Computed values

We ran r²SCAN on CaPt3P (space group P4/nmm, #129) and found that its mean onsite force constant of the calcium atoms is 69 N/m, its mean onsite force constant of the platinum atoms is 148 N/m and its mean onsite force constant of the phosphorus atoms is 220 N/m. We ran r2SCAN+rVV10 on Ca2MgSn3Te6 (space group C2/m, #12) and found that its mean onsite force constant of the calcium atoms is 64 N/m, its mean onsite force constant of the magnesium atoms is 32 N/m, its mean onsite force constant of the tin atoms is 45 N/m and its mean onsite force constant of the tellurium atoms is 61 N/m. When LiMnO(PO4) (space group P-1, #2) is calculated with r2SCAN+U, the mean onsite force constant of the lithium atoms is 51 N/m, the mean onsite force constant of the manganese atoms is 469 N/m, the mean onsite force constant of the phosphorus atoms is 947 N/m and the mean onsite force constant of the oxygen atoms is 332 N/m. We ran r²SCAN on orthorhombic LaS2 and found that its mean onsite force constant of the lanthanum atoms is 119 N/m and its mean onsite force constant of the sulfur atoms is 109 N/m. We ran r²SCAN on Na4MgGe2Se6 (space group C2) and found that its mean onsite force constant of the sodium atoms is 27 N/m, its mean onsite force constant of the magnesium atoms is 51 N/m, its mean onsite force constant of the germanium atoms is 228 N/m and its mean onsite force constant of the selenium atoms is 95 N/m. When Na2PbO2 (space group Pbcn, #60) is calculated with r²SCAN, the mean onsite force constant of the sodium atoms is 59 N/m, the mean onsite force constant of the lead atoms is 208 N/m and the mean onsite force constant of the oxygen atoms is 128 N/m. When Na3NbO4 (space group C2/m, #12) is calculated with r²SCAN, the mean onsite force constant of the sodium atoms is 71 N/m, the mean onsite force constant of the niobium atoms is 534 N/m and the mean onsite force constant of the oxygen atoms is 195 N/m. When Y2O(CN2)2 (space group C2/c, #15) is calculated with r²SCAN, the mean onsite force constant of the yttrium atoms is 186 N/m, the mean onsite force constant of the carbon atoms is 885 N/m, the mean onsite force constant of the oxygen atoms is 167 N/m and the mean onsite force constant of the nitrogen atoms is 500 N/m. When CsErCdTe3 (space group Cmcm, #63) is calculated with r2SCAN+rVV10, the mean onsite force constant of the cesium atoms is 24 N/m, the mean onsite force constant of the erbium atoms is 85 N/m, the mean onsite force constant of the cadmium atoms is 85 N/m and the mean onsite force constant of the tellurium atoms is 83 N/m. When La2AlN3 (space group C2/c, #15) is calculated with r²SCAN, the mean onsite force constant of the lanthanum atoms is 161 N/m, the mean onsite force constant of the aluminum atoms is 340 N/m and the mean onsite force constant of the nitrogen atoms is 177 N/m. We ran r²SCAN on Ti3Ge (space group I-4, #82) and found that its mean onsite force constant of the titanium atoms is 129 N/m and its mean onsite force constant of the germanium atoms is 175 N/m. We ran r²SCAN on WGe2 (space group I4/mmm, #139) and found that its mean onsite force constant of the tungsten atoms is 226 N/m and its mean onsite force constant of the germanium atoms is 167 N/m. We ran r²SCAN on chalcopyrite AgInS2 (space group I-42d, #122) and found that its mean onsite force constant of the silver atoms is 42 N/m, its mean onsite force constant of the indium atoms is 155 N/m and its mean onsite force constant of the sulfur atoms is 128 N/m. When Rb2PdTe2 (space group Immm, #71) is calculated with r2SCAN+rVV10, the mean onsite force constant of the rubidium atoms is 27 N/m, the mean onsite force constant of the palladium atoms is 133 N/m and the mean onsite force constant of the tellurium atoms is 91 N/m. We ran r2SCAN+rVV10 on AgScSnSe4 (space group Imma, #74) and found that its mean onsite force constant of the silver atoms is 59 N/m, its mean onsite force constant of the scandium atoms is 108 N/m, its mean onsite force constant of the tin atoms is 124 N/m and its mean onsite force constant of the selenium atoms is 109 N/m. We ran r²SCAN on ZnMoO4 (space group P-1, #2) and found that its mean onsite force constant of the zinc atoms is 139 N/m, its mean onsite force constant of the molybdenum atoms is 960 N/m and its mean onsite force constant of the oxygen atoms is 262 N/m. When BaPtTeO6 (space group P312, #149) is calculated with r²SCAN, the mean onsite force constant of the barium atoms is 88 N/m, the mean onsite force constant of the platinum atoms is 698 N/m, the mean onsite force constant of the tellurium atoms is 683 N/m and the mean onsite force constant of the oxygen atoms is 233 N/m. We ran r²SCAN on half-Heusler VCoGe and found that its mean onsite force constant of the vanadium atoms is 210 N/m, its mean onsite force constant of the cobalt atoms is 245 N/m and its mean onsite force constant of the germanium atoms is 206 N/m. When wurtzite-stannite Cu2HgSiSe4 is calculated with r²SCAN, the mean onsite force constant of the copper atoms is 61 N/m, the mean onsite force constant of the mercury atoms is 62 N/m, the mean onsite force constant of the silicon atoms is 216 N/m and the mean onsite force constant of the selenium atoms is 138 N/m. We ran r²SCAN on Sr3Al2O6 (space group I4/mmm, #139) and found that its mean onsite force constant of the strontium atoms is 148 N/m, its mean onsite force constant of the aluminum atoms is 322 N/m and its mean onsite force constant of the oxygen atoms is 185 N/m. We ran r²SCAN on TbAl3(BO3)4 (space group R32, #155) and found that its mean onsite force constant of the terbium atoms is 224 N/m, its mean onsite force constant of the aluminum atoms is 318 N/m, its mean onsite force constant of the boron atoms is 644 N/m and its mean onsite force constant of the oxygen atoms is 380 N/m. We ran r2SCAN+rVV10 on Rb5Au3O2 (space group Pbam, #55) and found that its mean onsite force constant of the rubidium atoms is 35 N/m, its mean onsite force constant of the gold atoms is 81 N/m and its mean onsite force constant of the oxygen atoms is 131 N/m. When breathing pyrochlore CuGaCr4S8 is calculated with r²SCAN, the mean onsite force constant of the copper atoms is 71 N/m, the mean onsite force constant of the gallium atoms is 167 N/m, the mean onsite force constant of the chromium atoms is 197 N/m and the mean onsite force constant of the sulfur atoms is 162 N/m. We ran r²SCAN on Ag2CO3 (space group P21/m, #11) and found that its mean onsite force constant of the silver atoms is 88 N/m, its mean onsite force constant of the carbon atoms is 815 N/m and its mean onsite force constant of the oxygen atoms is 372 N/m.